Computed values

r2SCAN run on orthorhombic CrRuRh2 (Pmm2) finished: closest Cr–Rh contact distance = 2.64 Å, closest Cr–Ru contact distance = 2.64 Å, closest Ru–Rh contact distance = 2.64 Å
r2SCAN+rVV10 run on Cs2Bi2PaS6 (C2/m) finished: closest Pa–S contact distance = 2.75 Å, closest Bi–S contact distance = 2.82 Å, closest Cs–S contact distance = 3.49 Å